{"formula": "rhombohedral Ag₃Cs₃P₂", "sg": "R3̄m", "xc": "DFT (PBEsol)", "atomic volume [Å³ per atom]": 30}
{"formula": "stibnite Sb2S3", "sg": "Pnma", "case": "Mo substituting for Sb (5-fold site), 1 in 16", "xc": "rVV10", "net spin magnetic moment per cell [μ_B]": 3, "max. atomic spin moment ms [μ_B]": 1.879}
{"formula": "orthorhombic Na₂PdSe₂", "sg": "Cmc2₁", "case": "Cl on the Se site (site 2 of 2), 5% Cl", "xc": "hybrid DFT (HSE06)", "theoretical largest gap near EF [eV]": 1.407, "theoretical energy of the lowest unoccupied state relative to the highest occupied state [eV]": 0.000}
{"formula": "ordered chalcopyrite P₂SnZn", "xc": "hybrid DFT (HSE06)", "theoretical largest gap near EF [eV]": 1.716, "theoretical energy of the lowest unoccupied state relative to the highest occupied state [eV]": 1.716, "observed": "band gap 1.66 eV (chalcopyrite, at Γ)"}
{"formula": "monoclinic Mo₃S₆Te₂W", "sg": "Pm", "case": "neutral Mo vacancy (site 3 of 3), 24-atom cell, from the pure elements", "xc": "rVV10", "ΔEf [eV]": 4.5}
{"formula": "orthorhombic Cd₂HgTe₄Zn", "sg": "Amm2", "case": "B on the Zn site, 1 in 4", "xc": "DFT (r2SCAN)", "lattice parameter a [Å]": 4.578, "unit-cell edge length b [Å]": 9.059, "length of lattice vector c [Å]": 12.75, "mean dopant–neighbour distance over the 4 closest atoms [Å]": 2.397, "change in cell volume per atom [%]": -1.536}
{"formula": "orthorhombic CoMg₄Rh₃Si₂", "sg": "Amm2", "xc": "hybrid DFT (HSE06)", "remark": "doubtful: it includes the strain energy of another functional's geometry", "formation energy [eV atom⁻¹]": -0.6}
{"formula": "Se₂V", "case": "I on the Se site in a sheet, 4.17% I", "xc": "HISS", "remark": "doubtful", "IP [eV]": 6.3}
{"formula": "tetragonal Co₄Ge₄ScSn₂", "sg": "I4̄2m", "xc": "DFT (r2SCAN)", "formation energy [eV atom⁻¹]": -0.2}
{"formula": "MgSc2Hf", "sg": "P4/mmm", "case": "(110) surface, 11.3 Å film", "xc": "rev-vdW-DF2", "remark": "doubtful: it includes the strain energy of another functional's geometry", "surface energy γ [J m⁻²]": 1.4}
{"formula": "monoclinic AlRb₆Sb₃", "sg": "P2₁/m", "xc": "r2SCAN+D4", "theoretical largest gap near EF [eV]": 0.708, "theoretical energy of the lowest unoccupied state relative to the highest occupied state [eV]": 0.708}
{"formula": "orthorhombic Mo₂NbW", "sg": "Immm", "xc": "DFT (r2SCAN)", "D(E) averaged from about 0.2 eV below to about 0.2 eV above EF [states/eV per atom]": 0.422, "Fermi velocity averaged over the Fermi surface [10⁵ m/s]": 7.822}
{"formula": "tetragonal AuCu₆Pd₂Pt₃", "sg": "I4mm", "xc": "EAM (force field)", "remark": "doubtful: it relaxed to a cell whose proportions differ from the given one's by over 8%", "bulk modulus B0 [GPa]": 161}
{"formula": "monoclinic CNbV", "sg": "C2/m", "case": "neutral C vacancy (next to 4 Nb and 2 V), 36-atom cell, from the pure elements", "xc": "optPBE-vdW", "remark": "doubtful: it includes the strain energy of another functional's geometry", "ΔEf [eV]": 2.4}
{"formula": "Sc3Ga3Al2N8", "sg": "P-4", "case": "neutral Al vacancy (site 1 of 2), 32-atom cell", "xc": "HISS", "remark": "doubtful: the cell, or its vacuum, may be too small for this result", "theoretical largest gap near EF [eV]": 1.620}
{"formula": "cubic Cr₄HfW", "sg": "F4̄3m", "case": "neutral Cr vacancy, 24-atom cell, from the pure elements", "xc": "DFT (r2SCAN)", "ΔEf [eV]": 2.6}
{"formula": "ZrCrB", "sg": "P4/nmm", "xc": "DFT (r2SCAN)", "lattice parameter a [Å]": 3.374, "length of lattice vector c [Å]": 6.781}
{"formula": "orthorhombic As₂Ga₄InP₃", "sg": "Imm2", "xc": "PET-MAD-S 1.6 (machine-learned potential)", "formation energy [eV atom⁻¹]": -0.5}
{"formula": "Pt8PdAl2", "sg": "C2/m", "xc": "DFT (PBEsol)", "theoretical electronic band gap [eV]": 0.0}
{"formula": "triclinic C₃NbRu₂Ta", "sg": "P1̄", "xc": "HSEsol", "theoretical electronic band gap [eV]": 0.0}
{"formula": "trigonal BFe₆Si₂", "sg": "P31m", "case": "neutral Fe vacancy (14-fold site), 27-atom cell, from the pure elements", "xc": "DFT (PBEsol)", "ΔEf [eV]": 2.1}
{"formula": "BeAg2GeSe4", "sg": "I-4", "case": "Cl substituting for Se, 1 in 16", "xc": "hybrid DFT (HSE06)", "theoretical largest gap near EF [eV]": 0.895, "theoretical energy of the lowest unoccupied state relative to the highest occupied state [eV]": 0.895, "net spin magnetic moment per cell [μ_B]": 1, "max. atomic spin moment ms [μ_B]": 0.237}
{"formula": "InSiTe₃", "case": "2D form", "xc": "DFT (r2SCAN)", "lattice parameter a [Å]": 7.119, "height difference Δz between the highest and lowest atoms [Å]": 3.775}
{"formula": "coesite (SiO2)", "sg": "C2/c", "case": "Re substituting for Si (site 2 of 2), 1 in 8", "xc": "M08-HX", "remark": "doubtful", "theoretical largest gap near EF [eV]": 5.704, "observed": "undoped SiO2 (phase not stated): band gap 9.0 eV (300 K)"}